When a neutral vacant titanium site (Va_Ti) (site 1 of 2) in VTi₂ZrS₈ (P-1) (relative to the pure elements, supercell of 36 atoms) is calculated with r2SCAN+D3(BJ)-ATM (remark: doubtful: it includes the strain energy of another functional's geometry), the formation enthalpy is 6.6 eV.